[r²SCAN+rVV10] Bi2 Eu1 Pb1 (P4/mmm, #123): cell volume per atom = 30.4 A^3/atom
[HSE06] LiAg2F4 (I-4): theoretical energy band gap = 1.97 eV
[r2SCAN] Cr2 O11 Ru2 Sr4 (I4mm, #107): net magnetic moment μ = 0.00 μB/atom
[r2SCAN] Li2 O4 Zn3 (Pmn21, #31): net magnetic moment μ = 0.00 μB/atom
[r2SCAN] C1 Hg2 Ti2 (P63/mmc, #194): net magnetic moment μ = 0.00 μB/atom
[r²SCAN+U] Cs2NaMnBr6 (I4/mmm): cell volume per atom = 33.2 A^3/atom
[PBE] Al1 Cr1 F6 (Fm-3m, #225): maximum local magnetic moment = 2.36 μ_B, μ_0M_s = 0.00 T, energy advantage of parallel spin alignment over the best alternative arrangement = -2 meV per magnetic atom
[PBE] ZrSnS4 (P2/m): cell volume per atom = 27.4 A^3/atom
[r2SCAN] As2 Ru1 U1 (P4/nmm, #129): maximum local magnetic moment = 2.10 μ_B, μ_0M_s = 0.00 T, abs(P(EF)) = 0.0 %, energy advantage of parallel spin alignment over the best alternative arrangement = -68 meV per magnetic atom
[r2SCAN] SrCeN2 (P4/nmm): mass per unit volume = 6.11 g/cm3, energy relative to the most stable decomposition products = 70 meV atom⁻¹, cohesive energy Ec = 5.17 eV per atom
[PBE] Fe1 Pd2 Sc1 (I4/mmm, #139): cell volume per atom = 16.0 A^3/atom
[r²SCANh] In1 Lu1 O6 Te1 (P321, #150): net magnetic moment μ = 0.00 μB/atom
[HSEsol] Ba1 Cu2 Ge1 Se4 (P3221, #154): E_f = -0.90 eV per atom
[r2SCAN] Fe8Sn (R-3): maximum local magnetic moment = 2.79 μ_B, μ_0M_s = 2.14 T, abs(P(EF)) = 33 %, energy advantage of parallel spin alignment over the best alternative arrangement = 260 meV per magnetic atom
[r2SCAN] Mn1 O6 Ru1 Sr2 (P4/mmm, #123): net magnetic moment μ = 0.00 μB/atom
[r2SCAN] YSc2TiN4 (I4/mmm): cell volume per atom = 11.7 A^3/atom